{"compound": "Hf/Al(100) (single adatom)", "method": "transition-state theory on PBEsol with r2SCAN+rVV10's prefactor", "remark": "the same calculation in r2SCAN+rVV10 missed its lab check on barriers; the prefactor is assumed, and may be tenfold off; only a scale, as the barrier is under 3 kT", "rate per path of exchange with a surface atom (400 °C) [s⁻¹]": 1.5e+11}
{"compound": "Fe/Cu(100) (single adatom)", "method": "transition-state theory on RPBE with r2SCAN+rVV10's prefactor", "remark": "the same calculation in r2SCAN+rVV10 missed its lab check on barriers; the prefactor is assumed, and may be tenfold off", "rate per path of exchange with a surface atom (25 °C) [s⁻¹]": 210, "rate per path of exchange with a surface atom (100 °C) [s⁻¹]": 25000, "rate per path of exchange with a surface atom (250 °C) [s⁻¹]": 5.7e+06, "rate per path of exchange with a surface atom (400 °C) [s⁻¹]": 1.2e+08}
{"compound": "Ru monomer on Ta(110) with a quarter of the first-layer atoms replaced by Mg", "method": "transition-state theory on RPBE", "remark": "not checked against measurements; the adatom is metastable, as it's lower once it enters or rearranges the surface; the added element's arrangement is assumed; the prefactor is assumed, and may be tenfold off", "rate per path of exchange with a surface atom (25 °C) [s⁻¹]": 0.00033, "rate per path of exchange with a surface atom (100 °C) [s⁻¹]": 0.77, "rate per path of exchange with a surface atom (250 °C) [s⁻¹]": 5800, "rate per path of exchange with a surface atom (400 °C) [s⁻¹]": 870000}